Calculated properties

Sn adatom on a free-standing 1T-PtSe2 monolayer with a nearest-neighbour Se divacancy across the layer, one vacancy in the top and one in the bottom face | rev-vdW-DF2 on r²SCAN+rVV10 geometries (remark: not checked against measurements; leaving the opening costs more) | barrier to cross the sheet from its landing position 1.41 eV
an SnS-type monolayer of GeS, at -2% strain along the zigzag axis with the other axis held, in a form with the polar displacement turned along the zigzag axis, on the polar form's lattice | r²SCAN+rVV10 (remark: not checked against measurements; the gap closes away from the polar form, so it's sensitive to the k-mesh) | E − E_polar 886.96 meV per 4-atom cell
(O2)_i in a-Ga2O3, charge -1, as a superoxide ion, with O bonded to Ga at 2.05 Å, Ga at 2.18 Å, and O bonded to Ga at 2.16 Å | r²SCAN (remark: a learned potential made the glass) | O–O bond length 1.320 angstrom | harmonic wavenumber of the highest localised defect vibration (host immobilised) 1189 cm^-1 | mean Bader charge on those oxygen atoms -0.40 e
Sr-doped polar orthorhombic HfO2 (Pca2₁) with Sr on 3.12% of cation sites and charge-compensating vacancies on 1.56% of O sites, ε = +1% (biaxial), (111) film, Hf31SrO63 SQS supercell, uniform P reversal along the tetragonal-mediated path | r²SCAN (remark: not checked against measurements; the tetragonal structure is distorted) | barrier height for polarization switching 62.1 meV per formula unit | total energy change on polarization reversal with the dopant configuration frozen 23.5 meV per formula unit | Psp (half the switching charge along c) 45.2 μC/cm2
homogeneous gas-phase silylation step CrO2Cl2 + SiH4 → CrO2(SiH3)Cl + HCl | ωB97M-V//ωB97X-D3(BJ) (remark: not checked against measurements; a species has a lower, rearranged form) | enthalpy change from reactants to products at 298 K 21.2 kJ mol⁻¹ | reaction free energy ΔG at 100 °C and 1 bar 13.3 kJ mol⁻¹ | reaction free energy ΔG at 200 °C and 1 bar 11.3 kJ mol⁻¹ | reaction free energy ΔG at 300 °C and 1 bar 9.2 kJ mol⁻¹ | reaction free energy ΔG at 400 °C and 1 bar 7.0 kJ mol⁻¹
amorphous InGaZnO4 quenched at 270 K/ps, O atom (bonded to 2 Ga and 1 Zn; 3.11 Å from the defect) at an O vacancy (charge 0; the missing O was bonded to 2 In, 1 Ga and 1 Zn; nearest metals Ga at 1.5 Å, Zn at 2.2 Å, In at 2.3 Å, In at 2.8 Å and Ga at 3.3 Å) | LAK on r²SCAN geometries (remark: such values missed their lab check; a learned potential made the glass) | C_Q (e²qQ/h) of ¹⁷O 4.84 MHz
freestanding (100)-oriented HfO2 thin film 6 cation layers thick, cut from the ferroelectric orthorhombic Pca2_1 phase, polar c axis, 1 × (3 O → 2 N) per 25 Å² cell on each surface | r²SCAN+rVV10 (remark: not checked against measurements) | effective coordination number in cation layer 1 from the surface, averaged over both faces 4.9 | effective coordination number in cation layer 2 from the surface, averaged over both faces 5.8 | effective coordination number in cation layer 3 from the surface, averaged over both faces 6.9
cubic Al (Fm-3m), random distribution of P on the Al sublattice, 12.0 for every 100 atomic sites of the perfect crystal | GGA-PBEsol | DOS at EF 0.39 states/(eV atom)
the Σ31 (651)[-111] symmetric tilt grain boundary in bcc Mo | GGA-PBEsol (remark: the same calculation in r2SCAN missed its lab check) | grain-boundary energy, γGB 1.765 J/m^2
amorphous In-Ga-Zn-O (In:Ga:Zn = 1:3:6), Ga atom (bonded to 4 O at 1.81 to 1.90 Å), melt-quench model no. 1, without defects | LAK on r²SCAN geometries (remark: such values missed their lab check; a learned potential made the glass) | ⁷¹Ga quadrupolar coupling constant C_Q -19.0 MHz
In2O3 (amorphous), O atom (bonded to 3 In; 3.95 Å from the defect) (the higher in coupling of 2 such) at interstitial H (charge +1; as a hydroxyl; nearest metals In at 2.6 Å, In at 2.6 Å, In at 2.7 Å, In at 3.1 Å and In at 3.3 Å) | LAK on r²SCAN geometries (remark: such values missed their lab check; a learned potential made the glass) | C_Q (e²qQ/h) of ¹⁷O 4.73 MHz
interstitial H2O (molecular or as 2 OH) in a-In-Ga-Zn-O with In:Ga:Zn = 3:1:2, mean over sites beside voids, Fermi level at the conduction band minimum, against water vapour | r²SCAN (remark: a learned potential made the glass; not checked against measurements, and a related check on crystals missed; without dispersion) | formation energy (charge 0, as two hydroxyls) -1.25 eV | formation energy (charge 0, as a whole molecule) -0.62 eV
α-cristobalite SiO2(101) with 4.9 single silanols per nm², ordered monolayer of the aminosilane C11H19NSi (O-H* + R-SiMe2(NMe2) → O-SiMe2R* + HNMe2, R = benzyl), 2.45 molecules per nm², 2 per cell | rev-vdW-DF2 (remark: this kind of calculation missed its lab check; such tilts were far too large) | avg. tail tilt vs. surface normal 32.5 degrees
porous organosilica glass (SiCOH) with Me/Si = 2/3 (simulation cell: Si27C18O45H54), reaction Si-CH3 + H2 → Si-H + CH4 of one molecule with one Si-CH3 bond, TS at a single typical site (before reaction: bond length 1.83 Å, Si under attack with 3 O and 1 C neighbors, departing C with 3 H and 1 Si at 110°, 110° and 112° to the bond) | r²SCAN+rVV10 (remark: the glass is a bond-switching model; other bonds change too) | imag. freq. (rest of host fixed) 1311 cm^-1 | distance of the departing carbon atom from the attacked silicon atom 2.17 angstrom | Si–H attack distance (target atom to the attacking atom of the molecule) 1.66 angstrom | distance between the molecule's attacking and transferred hydrogen atoms 1.12 angstrom | distance d(C–H) between the leaving and transferred atoms 1.37 angstrom
Ga-Zn-O in the amorphous phase (Ga:Zn at. ratio 5:1), Zn atom (bonded to 4 O; 2.92 Å from the defect) at an O vacancy holding two H (charge +2; as one H on metal and a hydroxyl; the missing O was bonded to 2 Ga and 2 Zn; nearest metals Ga at 1.8 Å, Zn at 2.2 Å, Ga at 2.3 Å, Zn at 2.5 Å and Ga at 3.2 Å) | HSE06 on r²SCAN geometries (remark: such values missed their lab check; a learned potential made the glass) | C_Q (e²qQ/h) of ⁶⁷Zn 14.6 MHz
surface reaction NHN_ads → N2_ads + H_ads on TiN(100), N/Ti termination | optB88-vdW//rev-vdW-DF2 (remark: not checked against measurements) | surface reaction energy ΔE, each adsorbate in its own cell -0.49 eV
gaseous As(NMe2), name: (dimethylamido)arsenic | ωB97X-D3(BJ) (remark: a ground state's spin is unsure) | arsenic–nitrogen distance 1.818 angstrom
ZrO2 on SiO2 (both amorphous), model's 21 Zr atoms bonded to six O in the amorphous ZrO2 in a stack | PBEsol on HSE06 geometries (remark: atoms' shifts narrowly missed their lab check; one small model of the interface) | average initial-state Zr 3d core-level shift relative to the mean binding energy inside the amorphous ZrO2 -0.03 eV | min ΔEB(Zr 3d, initial state) relative to the amorphous ZrO2 interior mean -0.42 eV | maximum Zr 3d binding-energy shift in the initial-state approximation, referenced to the mean in the amorphous ZrO2 interior 0.59 eV
gas-phase reaction RuCp2 + Si(OH)4 → Ru(OSi(OH)3)Cp + CpH, second reactant: a molecular model of a silanol, in a model with no Si-H; surface modeled: silica | transition-state theory with Eckart tunneling on PBE0-D3(BJ)//ωB97X-D3(BJ) (remark: not checked against measurements) | log10(k∞/cm³ molecule⁻¹ s⁻¹) at 100 °C -40.8 | log10(k∞/cm³ molecule⁻¹ s⁻¹) at 200 °C -34.5 | log10(k∞/cm³ molecule⁻¹ s⁻¹) at 300 °C -31.0 | log10(k∞/cm³ molecule⁻¹ s⁻¹) at 400 °C -28.5
gaseous InCl(OH), name: chloro(hydroxo)indium | r²SCAN-D4//ωB97X-D3(BJ) (remark: not checked against measurements) | vertical ionization potential 8.92 eV | AIE 8.04 eV | E(neutral) − E(anion) with both at the neutral equilibrium geometry 2.18 eV | adiabatic electron affinity 2.81 eV | vertical electron detachment energy of the anion 3.21 eV
Al + Ir system (two neutral atoms in free space), lowest electronic state found, head-on collision, vs. center-of-mass energy | scalar-relativistic Hartree-Fock (remark: not checked against measurements) | distance of closest approach at 300 eV 0.794 angstrom | distance of closest approach at 1000 eV 0.561 angstrom | distance of closest approach at 3000 eV 0.3907 angstrom
gas-phase dissociative ionization e⁻ + SnMe2F → SnMe2⁺ + F + 2 e⁻ | r²SCAN-D4//ωB97X-D3(BJ) (remark: not checked against measurements) | thermodynamic threshold (T = 0 K) 11.77 eV
the reaction SiF4* → SiF3* + F* on Si-terminated IrSi(011) (axes b < a < c) | RPBE//rev-vdW-DF2 (remark: the reactant is unbound in this method, so this means little) | transition-state energy relative to the adsorbed reactant 0.91 eV
Sn–N hydrolysis step in wet etching of surface-oxidized tin nitride by aqueous acid (H3O⁺ on the Sn(OH)3-NHSn(OH)3 cluster), 3 extra explicit H2O, [etchant] = 1 M, hydrolysis pathway | PBE0-D3(BJ)/SMD//B3LYP-D4 (remark: this method missed its lab check; the change with temperature is unreliable; rough, as its top isn't a saddle; the metal has fewer neighbors than in many solids, so may react far more easily than its film; the metal may hold too few waters; ωB97M-V's barriers on metals are below measured ones; forms with a further bridge, which can be much lower, were left out) | base-10 logarithm of the per-bond Eyring rate in s⁻¹ at 80 °C and an etchant concentration of 1 mol L⁻¹ 5.1 | base-10 logarithm of the per-bond Eyring rate in s⁻¹ at 160 °C and an etchant concentration of 1 mol L⁻¹ 6.7